First-principles data

r²SCAN run on Rh3Cu7 in C2/m finished: unit-cell edge length a = 13.19 Å, length of lattice vector b = 3.668 Å, unit-cell edge length c = 5.175 Å, ρ_calc = 10.20 g/cm³, mean nearest-neighbour distance = 2.563 Å, lattice angle β of the conventional cell = 101.5 deg
PET-OMat-S (machine-learned potential) run on Ga6PSb4As in C2 finished: arithmetic mean of the Voigt and Reuss shear moduli = 31.86 GPa, isotropic Young's modulus in the Voigt–Reuss–Hill (VRH) scheme = 78.82 GPa, highest Γ-point phonon frequency of the simulation cell = 322.4 1/cm, ΔE_mix vs. C2 Ga6PAs5 and C2 Ga6PSb5 = 7.029 meV atom⁻¹, Voigt-Reuss-Hill Poisson ratio ν_VRH = 0.237, Vickers hardness H_V from an empirical formula = 4.812 GPa
HSE06 run on SrNi4O8 in R-3m, substitutional Al on the O site (site 2 of 2), 1 in every 16 substituted finished: calculated widest gap in the density of states around E_F = 1.637 eV, calculated gap between the highest occupied and lowest unoccupied levels = 1.637 eV, net spin magnetization integrated over the cell = 9 Bohr magnetons, max. atomic spin moment m_s = 1.738 Bohr magnetons
HSE06 run on ordered Ga0.5Al0.5N, film with its surfaces parallel to the (010) planes, slab thickness of about 8 Å finished: electron affinity χ = 2.37 eV
r²SCAN run on SrMg6La5 in C2/m, neutral Mg-on-La antisite (site 3 of 3), periodic cell with 24 atoms finished: density of states within about 0.4 eV of the Fermi energy = 1.008 states/eV per atom
TPSS run on NaLiBe2As2 in P-3m1, (11-20) slab, 7.6 Å thick finished: calculated lowest direct bandgap = 1.504 eV
PBEsol run on beta-Al2TiO5 in Cmcm, Mo substituting for Ti, 1 in 6 finished: net spin magnetization integrated over the cell = 2 Bohr magnetons
HSE06 run on stannite Cu2ZnGeS4 in I-42m, W substituting for Ge, 1 in 4 (remark: doubtful: differences from other cells or methods may come from unequal k-meshes, smearings or other settings) finished: max. atomic spin moment m_s = 1.164 Bohr magnetons
PET-OMAD-S (machine-learned potential) run on Pd3PtGe2 in C2/c, substitutional Bi on the Ge site, 1 in every 8 substituted finished: substitution energy E_sub = 0.96 eV
PBEsol run on Ga2AlAs3 in C2 finished: formation energy = -0.35 eV atom⁻¹
PBEsol run on CaB2C2 in I4/mcm, substitutional Na on the Ca site, 1 in every 8 substituted finished: substitution energy E_sub = 2.87 eV
LDA run on Mo3S4 in R-3, Sb substituting for Mo, 1 in 12 finished: calculated gap between the highest occupied and lowest unoccupied levels = 0.000 eV
SG4 run on CuSn2 in Pnma, (100) slab, 8.0 Å thick finished: density of states within about 0.2 eV of the Fermi energy = 0.477 states/eV per atom
r²SCAN run on CaAu3Zn3 in P6_3/m finished: volume per atom = 18.3 A^3/atom
HSE06 run on FeBi2 in I4/mcm, (101) slab, 10.9 Å thick finished: density of states within about 0.2 eV of the Fermi energy = 0.310 states/eV per atom, spin polarization ratio near the Fermi energy = 20.14 %
HSE06 run on Ag2Al3 in R-3m, (0001) slab, 10.8 Å thick finished: work function φ = 4.39 eV
BEEF-vdW run on Sn2SiGe3 in P1, neutral Ge vacancy (site 2 of 6), 24-atom cell, from the pure elements (remark: doubtful: it includes the strain energy of another functional's geometry) finished: defect formation enthalpy ΔH_f = 1.50 eV
r²SCAN run on IrAuSn4, film with its surfaces parallel to the (101) planes, t_film ≈ 11 Å, surface ∥ parent {111}_cubic, outermost Sn → Ge finished: density of states within about 0.2 eV of the Fermi energy = 0.377 states/eV per atom
r²SCAN run on Pt4Ag in R-3m finished: formation energy = -0.01 eV atom⁻¹
PBEsol+DMFT run on tetragonal Nb4N3, substitutional F on the N site (site 1 of 2), 1 in every 15 substituted finished: largest persistent d-electron local moment in the paramagnet = 0.085 Bohr magnetons, max. instantaneous d moment = 1.629 Bohr magnetons
HSE06 run on InGa4P2Sb3 in R3m (remark: doubtful: it includes the strain energy of another functional's geometry) finished: formation energy = -0.28 eV atom⁻¹
revM11 run on hexagonal ZnS, substitutional Zr on the Zn site, 1 in every 18 substituted (remark: doubtful) finished: calculated widest gap in the density of states around E_F = 5.786 eV, calculated gap between the highest occupied and lowest unoccupied levels = 5.786 eV [expt.: undoped ZnS (2H, P63mc): band gap 3.91 eV (2 K, gap at Gamma)]
PET-OMAD-S (machine-learned potential) run on Hf3AlN in Cmcm finished: arithmetic mean of the Voigt and Reuss shear moduli = 82.28 GPa, isotropic Young's modulus in the Voigt–Reuss–Hill (VRH) scheme = 206.4 GPa, Voigt-Reuss-Hill Poisson ratio ν_VRH = 0.254, polycrystalline longitudinal sound velocity = 4.620 km/s, shear sound speed (polycrystalline) = 2.652 km/s, θ_D from the mean sound velocity = 345.4 K [expt.: Hf3AlN (phase not stated): shear modulus 100 GPa (ceramic), Young's modulus 246 GPa (ceramic)]
PBEsol run on AgZn4 in C2/m (remark: without LO-TO splitting) finished: highest optical phonon frequency at Γ = 182 1/cm
vdW-DF3-opt2 run on W3Se3S2Te in Cm (remark: doubtful: it includes the strain energy of another functional's geometry) finished: ΔE_mix vs. Cm W3S5Te and Cm W3Se5Te = 5.659 meV atom⁻¹
HSEsol run on CoPtNi3 in R3m, (11-20) surface, 6.4 Å film finished: calculated band-gap energy = 0.00 eV
r²SCAN run on LiCd2GaSe2S2 in Fmm2 finished: formation energy = -0.95 eV atom⁻¹
HSE06 run on La6Pd12PtZn4 in Im-3m, distant dopant pair finished: density of states within about 0.4 eV of the Fermi energy = 0.326 states/eV per atom
r²SCAN run on Ti4CrAlC2 in P-6m2, (11-20) slab, 4.5 Å thick finished: calculated band-gap energy = 0.00 eV
LDA run on Ca2MnPd9 in P4/mmm finished: density of states within about 0.4 eV of the Fermi energy = 0.861 states/eV per atom, spin polarization ratio near the Fermi energy = 0.60 %, max. atomic spin moment m_s = 3.721 Bohr magnetons
HSE06 run on Hf2TiInC in P2/m, Sc substituting for Hf, 1 in 12 finished: density of states within about 0.4 eV of the Fermi energy = 0.484 states/eV per atom
r²SCAN run on WMo2CrN4 in P-6m2 finished: unit-cell edge length a = 2.807 Å, unit-cell edge length c = 11.20 Å, ρ_calc = 10.51 g/cm³, mean nearest-neighbour distance = 2.100 Å, shortest nearest-neighbor distance = 2.050 Å